Calculated properties

- SnSi$_5$ in Imm2: GGA-PBEsol ΔE$_f$ 0.07 eV atom⁻¹
- CdAs2 in I4122: PET-OMAD-S (machine-learned potential) ΔE$_f$ -0.04 eV atom⁻¹; vs expt.: formation enthalpy = -17.6 kJ/mol, or -0.0608 eV/atom (298.15 K)
- FeNiRbAs$_2$ in I$\bar{4}$m2: GGA-PBE ΔE$_f$ -0.34 eV atom⁻¹
- Au$_3$Rb$_3$Sb$_2$ in R$\bar{3}$m: GGA-PBE ΔE$_f$ -0.48 eV atom⁻¹
- TaVO5 in P21/m: GGA-PBE (remark: doubtful: it includes the strain energy of another functional's geometry) ΔE$_f$ -2.55 eV atom⁻¹
- Nb$_2$TaC$_3$ in P$\bar{3}$m1: GGA-PBEsol ΔE$_f$ -0.66 eV atom⁻¹
- Zn2TiO4 in P4122: GGA-PBE ΔE$_f$ -2.11 eV atom⁻¹; vs expt.: formation enthalpy = -1649.8 kJ/mol (tetragonal, 298 K)
- ordered Hf$_{0.5}$Zr$_{0.25}$Ti$_{0.25}$S$_{0.5}$Se$_{1.5}$ in Cm: r²SCAN (remark: doubtful: it includes the strain energy of another functional's geometry) ΔE$_f$ -1.56 eV atom⁻¹